According to r²SCAN, a F_{O} center (site 2 of 2) in Ca3RuO6 [R-3, no. 148] (1 of 24 replaced) has a net spin moment of the cell of 9 μB and a largest spin moment on one atom of 1.448 μB. At the MS0 level, Bi substituting for Ta in Hf3TaMn4 [P4/mmm] (1 in 4) (remark: doubtful) shows a net spin moment of the cell of 7.332 μB. At the GGA-PBEsol level, Ga substituting for Zn (site 6 of 6) in CdZn3S2Te2 [Cm] (1 in 12) (remark: doubtful: the moment doesn't fit the electron count, so bands are partly filled on this k-mesh) shows a net spin moment of the cell of 0.579 μB and a largest spin moment on one atom of 0.144 μB. At the r²SCAN level, a Se_{P} center in KMoPO5Cl [P4/nmm, no. 129] (1 of 4 replaced) shows a net spin moment of the cell of 3 μB. According to HSE, a neutral In_{i} center in RaIn2P2 [P63/mmc, no. 194] (simulation box of 30 atoms) (remark: doubtful) has a net spin moment of the cell of 0.500 μB and a largest spin moment on one atom of 0.016 μB. At the MGGAC level, a neutral V_{Al} center (next to 4 Sb) in ordered AlAs0.2Sb0.8 [I-4, no. 82] (simulation box of 40 atoms) (remark: doubtful: the moment doesn't fit the electron count, so bands are partly filled on this k-mesh) shows a net spin moment of the cell of 0.745 μB and a largest spin moment on one atom of 0.076 μB. According to GGA-PBEsol, a Si_{N} center (site 3 of 4) in Y6ScInN8 [P2/m, no. 10] (1 of 16 replaced) has a net spin moment of the cell of 1 μB and a largest spin moment on one atom of 0.203 μB. At the r²SCAN level, a neutral V_{Mg} center in Li2MgMnF6 [R3, no. 146] (simulation box of 40 atoms) shows a net spin moment of the cell of 18 μB and a largest spin moment on one atom of 4.394 μB. According to GGA-PBEsol, a Pt_{Sc} center in wolframite-type ScTaO4 (25% Pt-doped) has a net spin moment of the cell of 0.969 μB and a largest spin moment on one atom of 0.473 μB. According to GAM, an Ir_{Ga} center in zinc-blende GaN [F-43m, no. 216] (1 of 16 replaced) has a net spin moment of the cell of 1.968 μB and a largest spin moment on one atom of 1.117 μB. At the DFT-LDA level, a Bi_{Te} center (next to 2 Cd and 2 Mg) in ordered Mg0.75Cd0.25Te [P-4m2, no. 115] (1 of 16 replaced) (remark: doubtful) shows a net spin moment of the cell of 0.333 μB and a largest spin moment on one atom of 0.167 μB. At the HSE level, a neutral V_{In} center (site 2 of 2) in Y3Sc3In2N8 [Pm, no. 6] (simulation box of 32 atoms) shows a net spin moment of the cell of 3 μB. At the r²SCAN level, a Ru_{Ti} center in MnTiVSe4 [P1, no. 1] (1 of 4 replaced) shows a net spin moment of the cell of 0.000 μB and a largest spin moment on one atom of 4.347 μB. At the GGA-PBEsol level, a neutral V_{Al} center in In2GaAlP4 [Pc, no. 7] (simulation box of 32 atoms) (remark: doubtful: the moment doesn't fit the electron count, so bands are partly filled on this k-mesh) shows a net spin moment of the cell of 0.638 μB and a largest spin moment on one atom of 0.044 μB. At the HSE level, a neutral V_{W} center (site 5 of 5) in W5CrN6 [P3m1, no. 156] (simulation box of 48 atoms) (remark: doubtful) shows a net spin moment of the cell of 7.527 μB. At the GGA-PBEsol level, an As_{O} center in BaAlBO3F2 [P-62c, no. 190] (1 of 18 replaced) shows a net spin moment of the cell of 1 μB and a largest spin moment on one atom of 0.237 μB. According to rev-vdW-DF2, a Cl_{O} center (site 1 of 6) in ordered W0.5Mo0.5O3 [Pm, no. 6] (1 of 24 replaced) (remark: doubtful) has a net spin moment of the cell of 0.111 μB and a largest spin moment on one atom of 0.030 μB. According to rVV10, a neutral H_{i} center in I [P2/c, no. 13] (simulation box of 32 atoms) has a net spin moment of the cell of 1 μB and a largest spin moment on one atom of 0.203 μB. According to DFT-LDA, Hf substituting for Ga in wurtzite GaAs [P63mc] (4.17% Hf) (remark: doubtful) has a net spin moment of the cell of 0.459 μB and a largest spin moment on one atom of 0.189 μB. At the r2SCAN+D4 level, a neutral Ca vacancy in CsRbCa2Bi2 [P4mm] (24-atom cell) shows a net spin moment of the cell of 2 μB and a largest spin moment on one atom of 0.285 μB. According to PBE0, a neutral I_{Tl} center in TlIO3 [R3m, no. 160] (simulation box of 45 atoms) has a net spin moment of the cell of 2 μB and a largest spin moment on one atom of 1.177 μB. According to DSH, a Ti_{Sc} center in Ba2Sc2O5 [P4/mmm, no. 123] (1 of 8 replaced) (remark: doubtful) has a net spin moment of the cell of 0.500 μB and a largest spin moment on one atom of 0.075 μB. According to GGA-PBEsol, P substituting for O (site 1 of 3) in a sheet of AsO2 (1 in 16) has a net spin moment of the cell of 1 μB and a largest spin moment on one atom of 0.359 μB. At the optB88-vdW level, a neutral V_{Cl} center (next to 3 Mn) in MgMn2Cl6 [C2/m, no. 12] (simulation box of 36 atoms) (remark: not the ground state) shows a net spin moment of the cell of 39 μB and a largest spin moment on one atom of 4.609 μB. According to OFR2, a neutral V_{In} center in ordered In0.2Al0.8N [Imm2, no. 44] (simulation box of 50 atoms) has a net spin moment of the cell of 3 μB and a largest spin moment on one atom of 0.545 μB. According to GGA-PBEsol, a neutral V_{N} center (site 2 of 6) in GaAl5N6 [P3m1, no. 156] (simulation box of 48 atoms) (remark: doubtful) has a net spin moment of the cell of 0.187 μB and a largest spin moment on one atom of 0.006 μB. At the r2SCAN+rVV10 level, Si-site vanadium in wurtzite-stannite Cu2CdSiS4 (1 of 4 replaced) shows a net spin moment of the cell of 1 μB and a largest spin moment on one atom of 1.158 μB. At the r²SCAN level, a neutral V_{Mg} center in MgZnAl4O8 [R3m, no. 160] (simulation box of 56 atoms) shows a net spin moment of the cell of 2 μB and a largest spin moment on one atom of 0.334 μB. At the DD-RSH-CAM level, a Bi_{S} center (next to 1 S) in BaPd2S4 [P21/m, no. 11] (1 of 16 replaced) shows a net spin moment of the cell of 1 μB. According to GGA-PBEsol, Ni substituting for Rh in RhPt2 [I4/mmm] (1 in 9) (remark: doubtful) has a net spin moment of the cell of 3.024 μB and a largest spin moment on one atom of 0.816 μB. According to GGA-PBEsol, a Ta_{W} center (site 1 of 3) in WSe2 [P-6m2, no. 187] (1 of 12 replaced) (remark: doubtful) has a net spin moment of the cell of 0.000 μB and a largest spin moment on one atom of 0.000 μB. According to SCAN+rVV10, a neutral V_{S} center (site 3 of 3) in La3CrAlS7 [P63, no. 173] (simulation box of 24 atoms) has a net spin moment of the cell of 8.002 μB and a largest spin moment on one atom of 3.657 μB.